Calculated properties

Formula; Symmetry; Case; Functional; Remark; Result
H3PO4-mediated Si–O bond scission in the SiO2 model cluster Si(OH)2F-OSi(OH)3 in water; -; etchant at 1 mol/L, no additional explicit waters, associative path; ωB97M-V/C-PCM//B3LYP-D4; this method missed its lab check; "Gibbs energy of the reactant complex relative to the separated reactants (25 °C) -4.2 kJ/mol; Gibbs energy of the first transition state relative to the separated reactants (Si-O forms, 25 °C) 21.9 kJ/mol; Gibbs energy of the first intermediate relative to the separated reactants (adduct, 25 °C) 15.1 kJ/mol; Gibbs energy of the second transition state relative to the separated reactants (H transfer, 25 °C) 55.9 kJ/mol; Gibbs energy of the second intermediate relative to the separated reactants (adduct, 25 °C) 49.4 kJ/mol; Gibbs energy of the third transition state relative to the separated reactants (Si-O breaks, 25 °C) 51.2 kJ/mol"
an extra Ge atom in amorphous Ru80P20; -; relaxed from the largest voids, mean over sites; RPBE on r²SCAN geometries; "the same calculation in r2SCAN missed its lab check; a learned potential made the glass; other atoms move most in some hops; single hops understate the barrier to diffusion"; barrier of the easiest single hop 1.02 eV
the reaction Ta(CH3)3Cl2* + H* → Ta(CH3)3Cl* + HCl* on Al-terminated Al3Ta(110) precovered with 17.2 H per nm²; -; 1.4 nm² cell; harmonic transition-state theory on rev-vdW-DF2; "this method missed its lab check on clean surfaces' barriers; the surface itself rearranges; the layer rearranges into a higher form than its reference, and a lower one may exist; the barrier may be too high, as the path starts above the reactants' lowest state; the search may have missed a lower arrangement of the layer; may include a further rebuilding of the surface; the path's real top is probably higher; a lower path may have been missed; only an estimate, as no saddle converged; may be too fast, as any rise to the separated fragments isn't counted"; "log10 of the forward rate constant in s⁻¹ (200 °C, per site at unit coverages) -19.7; log10 of the forward rate constant in s⁻¹ (300 °C, per site at unit coverages) -13.6; log10 of the forward rate constant in s⁻¹ (400 °C, per site at unit coverages) -9.3"
ZnO (hexagonal, P63mc) with 2.78% Ge occupancy on the Zn site (1.2×10²¹ cm⁻³); -; neutral dopants in a periodic supercell, lattice constants fixed at the undoped r2SCAN values, 3m site symmetry, without SOC; HSE06 on r²SCAN geometries; "this method missed its lab check; another form is close in energy, and other methods may prefer it"; calculated change in the band gap on doping (between the host-like band edges) -0.363 eV
β-ZrF4(100) with one added ZrF4 unit; -; reaction ZrI* + F* + HI(g) → ZrI2* + HF(g) at the added Zr atom (originally bonded to 6 F), 1.54 nm² cell; RPBE//r²SCAN+rVV10; not checked against measurements; reaction energy of the ligand's uptake 0.53 eV
NiSi2; Fm-3m, cubic; Mo dissolved, chemical-potential range limited by precipitation of the pure elements or by vacancies forming spontaneously, without other compounds as competing phases; PBEsol on r²SCAN geometries; "the same calculation in r2SCAN missed its lab check; this route is in doubt"; "equilibrium activation energy of diffusion by Ni vacancies, from its most stable site (Ni-rich) 6.94 eV; equilibrium activation energy of diffusion by Ni vacancies, from its most stable site (Si-rich) 4.23 eV"
(2×1)-reconstructed Ge(100) surface with each dimer atom capped by a single Br; -; etch step (*Ge)2(*GeBr)GeBr + H2O(g) + H2O(g) → (*Ge)2(*GeBr)Ge(OH) + HBr(g) + H2O(g) (H2O replacing Br, with a second H2O as the proton's relay), A_cell = 1.28 nm²; HSE06-D3(BJ)//r²SCAN+rVV10 with a ωB97M-V cluster correction; not checked against measurements; "co-adsorption energy of both molecules before reaction (negative if bound) -0.90 eV; reaction energy (from the separated reactants to the separated products) 0.79 eV; reaction energy (from the separated reactants to the adsorbed products, before desorption) 0.18 eV; desorption energy of both gaseous products 0.61 eV"
OsAl; Pm-3m; Zr on Os's site, rich limits set by the pure elements or spontaneous vacancies, ignoring other compounds; r²SCAN; not checked against measurements; "solution energy (Os-rich, Zr from bulk Zr) 0.22 eV; solution energy (Al-rich, Zr from bulk Zr) -0.66 eV"
amorphous Ga-Zn oxide (Ga:Zn = 1:1); -; "12 non-hydroxyl O atoms (those within 4 Å of the defect) at interstitial H (charge +1; as a hydroxyl; nearest metals Ga at 2.4 Å, Zn at 2.7 Å, Ga at 2.8 Å, Zn at 2.8 Å and Ga at 3.4 Å)"; r²SCAN; "not checked against measurements; a learned potential made the glass; without the cell's charged background, about 0.2 eV higher per unit of positive charge"; mean initial-state O 1s binding-energy shift (relative to the same atoms without the defect) 0.17 eV
an extra Mn atom in amorphous Al2O3; -; charge +1, Fermi level at mid-gap, mean over cells' lowest sites; r²SCAN; "not checked against measurements; a learned potential made the glass; charge or spin leaves the guest in some cells"; "solution energy (against bulk Mn) 1.16 eV; solution energy (against a free Mn atom) -2.07 eV"
oxygen vacancy near the Al2O3/Ge(001) interface; -; 6.0 Å into amorphous Al2O3 from interface 2, the lower (001) face of Ge against Al2O3, site bonded to 3 Al; HISS; "one site in one model; shallow levels aren't counted; includes a wider rearrangement of the stack; a lower structure may be missing"; stable charge across the gap of Ge 2 e
MgO; Fm-3m; Al on Mg's site next to Ga on Mg's site, charge 0, atom: O with 1 Al at 1.93 Å, 4 Mg at 1.97 to 2.34 Å and 1 Ga at 2.34 Å, 1.9 Å from the defect; r²SCAN ΔSCF; such values missed their lab check; "core-level O 1s binding-energy shift (relative to the perfect crystal) -0.47 eV; initial-state part of the O 1s shift (relative to the perfect crystal) -0.01 eV; final-state (screening) part of the O 1s shift (relative to the perfect crystal) -0.46 eV"
ZrB2; P6/mmm, hexagonal; interstitial oxygen diffusion, easiest diffusion direction, lying in (001); r²SCAN + harmonic transition-state theory; not checked against measurements; "log10 of the diffusivity in m²/s (100 °C) -21.3; log10 of the diffusivity in m²/s (400 °C) -14.9; log10 of the diffusivity in m²/s (800 °C) -11.9; activation energy of diffusion (Arrhenius slope at 400 °C) 1.06 eV; log10 of the diffusion prefactor D0 in m²/s (400 °C) -7.0"
NbSi2; P6_222, hexagonal; germanium diffusing by the vacancy mechanism, substitutional on the Si site, paired with V_Si; RPBE on r²SCAN geometries; not checked against measurements; solute-vacancy binding energy (positive if they attract) 0.17 eV
hydroxylated (001) surface of anatase TiO2 with 4.7 terminal OH groups per nm²; -; C atom (bonded to 3 H and C) of intact adsorbed HexSH, areal coverage of 0.78 per square nanometer; r²SCAN ΔSCF on r²SCAN+rVV10 geometries; "its lab check passed, but had no case like this; the real surface's full reconstruction is left out"; core-level C 1s binding energy (from the vacuum level of the adsorbate-free surface, calibrated to one measured line) 289.79 eV
Ga-Zn-O in the amorphous phase (Ga:Zn at. ratio 1:2); -; "O atom (bonded to 3 Ga; 2.77 Å from the defect) at an O vacancy holding one H (charge +1; as H on metal; the missing O was bonded to 1 Ga and 3 Zn; nearest metals Ga at 1.8 Å, Zn at 2.3 Å, Zn at 2.4 Å, Zn at 2.5 Å and Zn at 3.6 Å)"; r²SCAN; "not checked against measurements; a learned potential made the glass; without the cell's charged background, about 0.2 eV higher per unit of positive charge; with the core hole its sign may differ"; "initial-state O 1s binding-energy shift (relative to its element's mean in the defect-free film) 0.78 eV; initial-state O 1s binding-energy shift (relative to the same atom without the defect) -0.09 eV"
(101) surface of α-cristobalite SiO2 with a single-silanol density of 4.9 nm⁻²; -; "Ni atom (in H3N2Ni; bonded to 2 N, and to 2 O of the surface) of the adsorbed product of the step O-Ni(acac)* + N2H4 → O-Ni(NHNH2)* + Hacac (earlier: Ni(acac)2 binds at O-H and loses acac as Hacac), areal coverage of 0.61 per square nanometer"; PBEsol ΔSCF on r²SCAN+rVV10 geometries; "not checked against measurements; the product may have lower forms; less sure, as electrons probably drifted into a level that the hole pulls down; less sure for a transition metal in a compound"; core-level Ni 2p3/2 binding-energy shift (relative to Ni bonded to 4 O in gaseous Ni(acac)2) 0.41 eV
amorphous mixed oxide of indium, gallium and zinc in the atomic proportions 1:3:2; -; "In atom (with a share of the trapped electrons; neighbours O at 2.17, 2.24, 2.31, 2.40 and 2.61 Å; nearest metal Zn at 2.62 Å; 2.95 Å from the defect) at interstitial H (charge -1; as a hydroxyl; nearest metals Zn at 2.4 Å, Ga at 2.4 Å, In at 2.7 Å, Zn at 2.8 Å and Zn at 2.8 Å)"; LAK ΔSCF on r²SCAN geometries; "not checked against measurements; a learned potential made the glass; metals trap two of the electrons, and in HSE06 such forms are almost never as stable as charge +1; without the cell's charged background, about 0.2 eV higher per unit of positive charge"; core-level In 3d binding-energy shift (relative to its element's mean in the defect-free film) -0.57 eV
3C-SiC; F-43m, cubic; Co_Si defect, electrically neutral, paramagnetic with 1 unpaired e⁻; r²SCAN + T-matrix and Boltzmann transport; "this method missed its lab check; leaves out scattering by the defect's spin or reorientation; rough, as it's largely extrapolated to long waves; rough, as its spin state depends on the k-points; rough, as a distortion around the defect is nearly unstable"; lattice thermal conductivity at 300 K (1e21 defects/cm³) 16.5 W/(m K)
rutile GeO2; -; Li_Ge defect; HSE06; -; emission width at 300 K (electron capture at charge -2) 0.77 eV
W on In's site near the interface of amorphous HfO2 on amorphous In3GaZn2O8; -; 0.7 Å into the amorphous In3GaZn2O8 from interface 2, at a site bonded to 6 O; HSE06; one site in one model; "net spin moment (charge state +2) 1 μB; length of the W atom's shortest bond, to O (charge state +2) 1.757 Å; intrinsic atomic orbital (IAO) charge of the W atom (charge state +2) 1.82 e; largest Hirshfeld spin of one atom, on W (charge state +2) 0.78 μB"
amorphous In-Zn oxide (In:Zn = 1:1); -; "O atom (bonded to 1 In and 2 Zn; 3.30 Å from the defect) at an O vacancy (charge +2; the missing O was bonded to 1 In and 3 Zn; nearest metals In at 1.9 Å, Zn at 2.2 Å, Zn at 2.6 Å, Zn at 3.0 Å and Zn at 3.3 Å)"; HSE06 on r²SCAN geometries; "such values missed their lab check; a learned potential made the glass; includes a lasting rearrangement of the glass; the sign means little, as η is near 1"; quadrupole coupling C_Q of ¹⁷O 3.50 MHz
reaction Ru(C6H6)(chd)* → Ru(cyclo[CH2CHCHCHCHCH])(C6H6)* + H* on Ru(10-15) precovered with 5.9 NH per nm²; -; 1.69 nm² cell, chd: 1,3-cyclohexadiene; optB88-vdW//rev-vdW-DF2; "the same calculation in rev-vdW-DF2 missed its lab check on clean surfaces' barriers; the barrier may be far too high, as the path may not begin at the reactant's lowest pose; the layer rearranges into a higher form than its reference, and a lower one may exist; the search may have missed a lower arrangement of the layer; DFT didn't follow the whole path"; energy of the transition state relative to the gas-phase reactant -1.04 eV
gas-phase silylation reaction VCl4 + Si2H6 → V(SiH3)Cl3 + SiH3Cl; -; -; r²SCAN-D4 on a saddle from the learned potential OrbMol-v2; "not checked against measurements; DFT didn't confirm this saddle"; transition-state electronic energy relative to the separated reactants (doublet path) 140.1 kJ/mol